Formula  Functional  Remark  ΔG of adsorption at 200 °C and a pressure of 10 Pa, harmonic adsorbate model [eV]  ΔG of adsorption at 300 °C and a pressure of 10 Pa, harmonic adsorbate model [eV]  ΔG of adsorption at 400 °C and a pressure of 10 Pa, harmonic adsorbate model [eV]
Al(CH3)2Cl on the mixed aluminum/iridium-terminated IrAl (110) surface  optB88-vdW//rev-vdW-DF2  the same calculation in rev-vdW-DF2 missed its lab check on binding energies  -0.42  -0.14  0.15